crystal; space group; case; functional; result
Sr2PdAuN; P4/mmm, tetragonal; constrained to the Sr2PdCuN lattice; r2SCAN; ρλ along the c-axis 20.20 10⁻¹⁶ Ω m²
SrZrPt2Zn2; P-3m1, trigonal; -; PBEsol; ρλ along the c-axis 28.64 10⁻¹⁶ Ω m²
HfAgSi; P-6m2; -; PBEsol; ρλ along the c-axis 13.40 10⁻¹⁶ Ω m²
In2Si; I4/mcm, tetragonal; -; PBEsol; ρλ along the c-axis 6.584 10⁻¹⁶ Ω m²
YPt2Ga3; P6/mmm, hexagonal; -; r2SCAN; ρλ along the c-axis 13.87 10⁻¹⁶ Ω m²
CaTiNbIr2; I-4m2, tetragonal; -; r2SCAN; ρλ along the c-axis 15.21 10⁻¹⁶ Ω m²
CaPdGa2Ge; I4mm, tetragonal; -; r2SCAN; ρλ along the c-axis 19.17 10⁻¹⁶ Ω m²
SrLa2Zn3; P4/mmm; -; r2SCAN; ρλ along the c-axis 25.96 10⁻¹⁶ Ω m²
SrAu2CuSn; I-4m2, tetragonal; -; r2SCAN; ρλ along the c-axis 23.77 10⁻¹⁶ Ω m²
Ni3AuSn2; P-3m1, trigonal; -; r2SCAN; ρλ along the c-axis 13.83 10⁻¹⁶ Ω m²
MgSn; P-6m2, hexagonal; -; r2SCAN; ρλ along the c-axis 9.522 10⁻¹⁶ Ω m²
LaY2Sn; P4/mmm, tetragonal; -; r2SCAN; ρλ along the c-axis 20.81 10⁻¹⁶ Ω m²
AgZr; P-3m1, trigonal; -; PBEsol; ρλ along the c-axis 16.72 10⁻¹⁶ Ω m²
Ti2VC2; R-3m, rhombohedral; -; PBEsol; ρλ along the c-axis 13.66 10⁻¹⁶ Ω m²
BaCd2AuZn; I4mm, tetragonal; -; PBEsol; ρλ along the c-axis 14.36 10⁻¹⁶ Ω m²
Ta4AlSi; I422, tetragonal; -; r2SCAN; ρλ along the c-axis 8.587 10⁻¹⁶ Ω m²
Pt4SiP; R-3m, rhombohedral; constrained to the Rh4SiP lattice; PBEsol; ρλ along the c-axis 7.759 10⁻¹⁶ Ω m²
ZrNi2P2; I4/mmm, tetragonal; -; PBEsol; ρλ along the c-axis 12.96 10⁻¹⁶ Ω m²
Zr2AuZn; I4/mmm, tetragonal; -; PBEsol; "ρλ along the c-axis 11.89 10⁻¹⁶ Ω m²; Poisson's ratio (Voigt–Reuss–Hill average) 0.357; polycrystalline longitudinal sound velocity 4.201 km s⁻¹; polycrystalline transverse sound velocity 1.979 km s⁻¹; θD from elastic constants 251.6 K"
BaSi2 (barium silicide); P6_3/mmc, hexagonal; constrained to the SrSi2 lattice; PBEsol; ρλ along the c-axis 23.24 10⁻¹⁶ Ω m²
NiCuAs; P4/nmm, tetragonal; constrained to the NiZnAs lattice; PBEsol; ρλ along the c-axis 9.457 10⁻¹⁶ Ω m²
CaPdPtGa2; I-4m2, tetragonal; -; r2SCAN; ρλ along the c-axis 15.86 10⁻¹⁶ Ω m²
Ti3InSi2; P4/mmm, tetragonal; -; r2SCAN; ρλ along the c-axis 33.54 10⁻¹⁶ Ω m²
MgNi2AuN; P4/mmm; -; r2SCAN; ρλ along the c-axis 10.43 10⁻¹⁶ Ω m²
Ti2RuAl3; P3m1, trigonal; -; PBEsol; ρλ along the c-axis 18.82 10⁻¹⁶ Ω m²
Nb2CuSn; P4/mmm, tetragonal; -; r2SCAN; ρλ along the c-axis 13.40 10⁻¹⁶ Ω m²
BaY2Ag3; P4/mmm, tetragonal; -; PBEsol; ρλ along the c-axis 26.61 10⁻¹⁶ Ω m²
TiV3C2; P3m1, trigonal; -; PBEsol; ρλ along the c-axis 17.03 10⁻¹⁶ Ω m²
YZrIn; P6_3/mmc, hexagonal; -; r2SCAN; ρλ along the c-axis 6.732 10⁻¹⁶ Ω m²
Zn4AuCu; P4/mmm; -; r2SCAN; ρλ along the c-axis 14.98 10⁻¹⁶ Ω m²
ZrTa2Ru3; P4/mmm; -; r2SCAN; ρλ along the c-axis 9.194 10⁻¹⁶ Ω m²
Rh3Zn; P4/mmm; -; PBEsol; ρλ along the c-axis 9.726 10⁻¹⁶ Ω m²